r²SCAN+rVV10 with HSE06 band edges gives a substitutional Cl atom in trigonal tellurium (P3$_{1}$21) (remark: an unsure finite-size correction; spin-orbit coupling matters here, and is left out; a charge may not be stable; this method missed its lab check) a transition level above valence band (+1/0) of 0.40 eV, a transition level below conduction band (+1/0) of 0.21 eV, a transition level above valence band (0/-1) of 0.46 eV and a transition level below conduction band (0/-1) of 0.15 eV.